[DFT-PBEsol] cobalt nickel beryllium boride (Co3NiBeB3) (space group Pmc21, #26): magnetic moment = 0.00 μB/atom
[r²SCAN+U] TlFeBr3 (space group Pnma): magnetic moment = 0.00 μB/atom
[DFT-r2SCAN] titanium tantalum nitride (TiTaN3) (space group Pnma, #62): magnetic moment = 0.00 μB/atom
[DFT-PBE] Gd2MoO4N (space group P-1, #2): magnetic moment = 0.00 μB/atom
[DFT-r2SCAN] lutetium copper molybdenum oxide (LuCuMo2O8) (space group P-1, #2): magnetic moment = 0.00 μB/atom
[DFT-r2SCAN] Li2MgBi (space group F-43m) (remark: the magnetic order is undecided): magnetic moment = 0.20 μB/atom
[r²SCAN+U] rubidium vanadium oxide (Rb2V3O8) (space group P4bm, #100) (remark: the magnetic order is undecided): magnetic moment = 0.08 μB/atom
[DFT-r2SCAN] Li6BN3 (space group Pmmm, #47): magnetic moment = 0.00 μB/atom